Calculated properties

N on O's site in amorphous In-Zn oxide (In:Zn = 1:3), at an O site originally bonded to Zn at 1.93 Å, Zn at 2.02 Å, Zn at 2.03 Å, In at 2.11 Å | r²SCAN (remark: a learned potential made the glass; not checked against measurements, and a related check on crystals missed; one site in one model) | E(1+/1-) - E_VBM: 0.47 eV
diamond cubic Si (Fd-3m), Co on Si's site, net spin 2 μB at charge -1 and 3 μB at charge -2 | DD-r2SCAN | E(1-/2-) - E_VBM: 0.97 eV | E_CBM - E(1-/2-): 0.18 eV [expt.: Si (Fd-3m): defect level below the conduction band 0.53 eV (for Co, acceptor, Co2- level)]
Ge, Li interstitial defect (Li_{i}) | r2SCAN with HSE06 band edges + a hydrogenic model with r2SCAN's band mass (remark: an unsure finite-size correction; a lower state may be missing; spin-orbit coupling matters here, and is left out; too shallow, from the light mass at Γ; this method missed its lab check) | E(1+/0) - E_VBM: 0.76 eV | E_CBM - E(1+/0): 0.00 eV [expt.: Ge (Fd-3m): defect level below the conduction band 0.0093 eV (for Li, donor, interstitial, dilute limit), defect level below the conduction band 0.0093 eV (for Li, donor, interstitial)]
OH_Se substitutional complex in monolayer 1T-ZrSe2 without substrate | r2SCAN+rVV10 + spin-orbit coupling (remark: depends on the cell's size; one charge is never the lowest in HSE06 (negative U); such values missed their lab check) | E(0/1-) - E_VBM: 0.52 eV | E_CBM - E(0/1-): 0.17 eV | ε(0/-1) − E_vac: -5.31 eV
Co_Mo defect in a free-standing 2H-MoSe2 monolayer | dielectric-dependent range-separated hybrid r2SCAN (remark: such values missed their lab check) | E(0/1-) - E_VBM: 1.42 eV | E_CBM - E(0/1-): 1.01 eV | ε(0/-1) − E_vac: -4.56 eV
triclinic ordered Hf0.5Zr0.5O2 (P-1), C-on-Hf substitution (C_{Hf}), an ordered alloy | G₀W₀@r2SCAN + r2SCAN relaxation energies (remark: a charge may not be stable; the host's gap may be too narrow; not converged with the cell's size; not checked against measurements) | E(1-/2-) - E_VBM: 4.85 eV
monoclinic HfO2 (P21/c), interstitial Co, net spin 1 μB at charge 0 and 0 μB at charge -1 | DD-r2SCAN | E(0/1-) - E_VBM: 5.83 eV | E_CBM - E(0/1-): 0.75 eV
ZnSe, C interstitial defect (C_{i}) | G₀W₀@r2SCAN + r2SCAN relaxation energies (remark: a lower state may be missing; the host's gap may be too narrow; not converged with the cell's size; not checked against measurements) | E(2+/1+) - E_VBM: 0.64 eV
Cu2O (Pn-3m), Pd on Cu's site | HSE (remark: spin-orbit coupling matters here, and is left out; less sure for a partly filled d or f shell) | E(1+/0) - E_VBM: 0.15 eV | E_CBM - E(1+/0): 1.88 eV | E(0/1-) - E_VBM: 1.26 eV | E_CBM - E(0/1-): 0.77 eV
beta-Si3N4 (P63/m), Fe interstitial defect (Fe_{i}), net spin 2 μB at charge -2 and 1 μB at charge -3 | HISS (remark: the same atoms are lower as another defect; may be a broken-symmetry spin state; this method missed its lab check) | E(2-/3-) - E_VBM: 6.36 eV | E_CBM - E(2-/3-): 0.26 eV
zincblende SiC, Cr-on-Si substitution (Cr_{Si}) | G₀W₀@r2SCAN + r2SCAN relaxation energies (remark: less sure for a partly filled d or f shell; a charge may not be stable; not converged with the cell's size; not checked against measurements) | E(2+/1+) - E_VBM: 0.24 eV
B-Ta2O5 (C2/c), Pb on Ta's site | HSE (remark: spin-orbit coupling matters here, and is left out; the carriers may be the host's own; a charge may not be stable; the host's gap is unsure; not checked against measurements) | E(1+/0) - E_VBM: 0.68 eV | E_CBM - E(1+/0): 4.08 eV
alpha-quartz SiO2 (P3221), Si-site vacancy (V_{Si}), net spin 1 μB at charge -3 and 0 μB at charge -4, in a metastable form at charge -3 | DD-r2SCAN (remark: an unsure charge correction) | E(3-/4-) - E_VBM: 7.08 eV | E_CBM - E(3-/4-): 3.50 eV
α-Ga2O3 (R-3c), Cu-on-Ga substitution (Cu_{Ga}) | G₀W₀@r2SCAN + r2SCAN relaxation energies (remark: less sure for a partly filled d or f shell; a charge may not be stable; the host's gap may be too narrow; a doubtful quasiparticle; not converged with the cell's size; not checked against measurements) | E(1-/2-) - E_VBM: 5.32 eV
h-BN (P63/mmc), W-on-B substitution (W_{B}) | DD-RSH-CAM (remark: spin-orbit coupling matters here, and is left out; less sure for a partly filled d or f shell) | E(1-/2-) - E_VBM: 6.20 eV | E_CBM - E(1-/2-): 0.53 eV
wurtzite BeO, P-on-Be substitution (P_{Be}) | DD-RSH-CAM (remark: a charge may not be stable; the host's gap may be too wide) | E(1+/0) - E_VBM: 7.28 eV | E_CBM - E(1+/0): 4.39 eV | E(0/1-) - E_VBM: 7.31 eV | E_CBM - E(0/1-): 4.36 eV
zinc-blende CdS (F-43m), Sb on Cd's site | HSE (remark: a charge may not be stable) | E(3+/2+) - E_VBM: 0.36 eV | E_CBM - E(3+/2+): 1.74 eV | E(2+/1+) - E_VBM: 0.50 eV | E_CBM - E(2+/1+): 1.61 eV
Ti on W's site in free-standing monolayer 2H-WS2 | rev-vdW-DF2 (remark: such values missed their lab check) | E(0/1-) - E_VBM: 0.64 eV | E_CBM - E(0/1-): 1.22 eV | ε(0/-1) − E_vac: -5.29 eV | E(1-/2-) - E_VBM: 1.71 eV | E_CBM - E(1-/2-): 0.16 eV | ε(-1/-2) − E_vac: -4.22 eV
Ga-site Sn in free-standing GaS single layer | dielectric-dependent range-separated hybrid r2SCAN (remark: such values missed their lab check) | E(1+/0) - E_VBM: 2.61 eV | E_CBM - E(1+/0): 1.68 eV | ε(+1/0) − E_vac: -4.72 eV | E(0/1-) - E_VBM: 3.25 eV | E_CBM - E(0/1-): 1.04 eV | ε(0/-1) − E_vac: -4.09 eV
MgO, C-on-Mg substitution (C_{Mg}) | DD-RSH-CAM (remark: the host's gap may be too wide) | E(2+/1+) - E_VBM: 4.67 eV | E_CBM - E(2+/1+): 3.86 eV | E(1+/0) - E_VBM: 5.69 eV | E_CBM - E(1+/0): 2.83 eV | E(0/2-) - E_VBM: 6.00 eV | E_CBM - E(0/2-): 2.53 eV
GaN, Mo interstitial defect (Mo_{i}), net spin 2 μB at charge +2 and 1 μB at charge +1 | DD-r2SCAN | E(2+/1+) - E_VBM: 2.69 eV | E_CBM - E(2+/1+): 1.00 eV
Os_Pt in free-standing monolayer 1T-PtSe2 | dielectric-dependent range-separated hybrid r2SCAN (remark: such values missed their lab check) | E(1+/0) - E_VBM: 0.47 eV | E_CBM - E(1+/0): 2.00 eV | ε(+1/0) − E_vac: -5.97 eV | E(0/1-) - E_VBM: 1.53 eV | E_CBM - E(0/1-): 0.94 eV | ε(0/-1) − E_vac: -4.91 eV
ZnTe, Ni-on-Zn substitution (Ni_{Zn}) | r2SCAN+rVV10 with HSE06 band edges (remark: spin-orbit coupling matters here, and is left out; less sure for a partly filled d or f shell; a charge may not be stable; this method missed its lab check) | E(1-/2-) - E_VBM: 2.15 eV | E_CBM - E(1-/2-): 0.18 eV
Mo on S's site beside a vacancy of S across the layer in free-standing monolayer 2H-MoS2 | rev-vdW-DF2 (remark: such values missed their lab check) | E(1+/0) - E_VBM: 0.27 eV | E_CBM - E(1+/0): 1.46 eV | ε(+1/0) − E_vac: -5.89 eV | E(0/1-) - E_VBM: 1.86 eV | E_CBM - E(0/1-): -0.14 eV | ε(0/-1) − E_vac: -4.30 eV
O-for-S substitution in suspended single-layer SnS with puckered (phosphorene-like) structure | dielectric-dependent range-separated hybrid r2SCAN (remark: one charge is never the lowest in HSE06 (negative U); an unsure charge correction; such values missed their lab check) | E(2+/1+) - E_VBM: 0.48 eV | E_CBM - E(2+/1+): 2.61 eV | ε(+2/+1) − E_vac: -5.19 eV
2H-WSe2, vanadium-on-W substitution | r2SCAN+rVV10 with HSE06 band edges (remark: not converged with the cell's size; less sure for a partly filled d or f shell; this method missed its lab check) | E(0/1-) - E_VBM: 0.32 eV | E_CBM - E(0/1-): 1.19 eV
tetragonal BaTiO3 (P4mm), Ru-on-Ba substitution (Ru_{Ba}) | HSE (remark: the perfect host is probably unstable at 0 K; less sure for a partly filled d or f shell; the host's gap is unsure) | E(4+/2+) - E_VBM: 1.24 eV | E_CBM - E(4+/2+): 2.13 eV | E(2+/1+) - E_VBM: 1.90 eV | E_CBM - E(2+/1+): 1.47 eV | E(1+/0) - E_VBM: 2.30 eV | E_CBM - E(1+/0): 1.07 eV
an adatom of N on free-standing monolayer 2H-MoTe2 | HSE (remark: the same atoms are lower as another defect; such values missed their lab check) | E(0/1-) - E_VBM: 1.26 eV | E_CBM - E(0/1-): 0.31 eV | ε(0/-1) − E_vac: -3.96 eV
fluorite CaF2, Ti interstitial defect (Ti_{i}) | DD-RSH-CAM (remark: a lower state may be missing; the guest may have taken a host atom's site; less sure for a partly filled d or f shell; the host's gap may be too wide; this method missed its lab check) | E(4+/3+) - E_VBM: 5.08 eV | E_CBM - E(4+/3+): 8.27 eV | E(3+/2+) - E_VBM: 6.75 eV | E_CBM - E(3+/2+): 6.60 eV
rhombohedral ordered PbZr0.5Ti0.5O3 (R3m), Cu interstitial defect (Cu_{i}) | r2SCAN with HSE06 band edges (remark: a lower state may be missing; a charge may not be stable; less sure for a partly filled d or f shell; the host's gap is unsure) | E(1+/1-) - E_VBM: 3.58 eV | E_CBM - E(1+/1-): 0.30 eV
interstitial Cu in amorphous SiOCN containing 11% H, mean over cells' lowest sites | r²SCAN (remark: not checked against measurements; the glass is a bond-switching model; inside a band) | E(2+/1+) - E_VBM: -0.36 eV
WO3 (P21/c), C on W's site | DD-RSH-CAM | E(2+/2-) - E_VBM: 2.48 eV | E_CBM - E(2+/2-): 1.39 eV